DFT results

Formula  Space group  Case  Theory  Remark  Calculated band gap [eV]  experiment
anti-Ruddlesden-Popper Na₄OI₂(100) surface  -  11.6 Å thick film  HISS  -  3.93  -
NbCo2Ga  Fm-3m  (110) surface, 4.2 Å film  PBEsol  -  0.00  -
ordered MoS₁.₂₅Se₀.₅Te₀.₂₅  Pm, #6  2D sheet, 1L  HSE06+D3  -  2.15  -
LaRhGe  C2/m, #12  -  HSE06  -  0.00  -
LiYbPb  P6̄m2, #187  -  LDA  4f levels left out  0.00  -
ordered Hg₀.₇₅Zn₀.₂₅Se  I4̄2m, #121  -  HSE12s  -  0.52  -
Sc2FeZnC  C2/m  -  r2SCAN  -  0.00  -
ordered Ta₂W₂.₅Mo₀.₅(110) surface  P4/mmm, #123  4.5 Å thick film  HSE06  -  0.00  -
C40 TaSi₂(112̄0) surface  P6₄22, #181  7.9 Å thick film  HSEsol  -  0.00  bulk TaSi2 (P6222): band gap = 0 eV (a metal, no gap)
BaGa₂O₄  Fd3̄m, #227  -  PBEsol  -  1.46  -
La4P4SeS3  Pmn21  -  HSE06  -  0.81  -
Pb4Se3Te  Imm2  -  HISS+SOC  doubtful: the gap is so narrow that the bands may be crossed or inverted  0.14  -
ScGa₂N₃  Cmc2₁, #36  -  r2SCAN  -  2.88  -
W₂MoGe₃Si₃  I4mm, #107  -  HSE12s  -  0.00  -
Sr₂AgBi(110) surface  Fm3̄m, #225  11.2 Å thick film  optB86b-vdW  doubtful: the gap is so narrow that the bands may be crossed or inverted  0.04  -
ordered HgS₀.₆Se₀.₄(100) surface  C2, #5  4.7 Å thick film  HSE06  -  3.07  -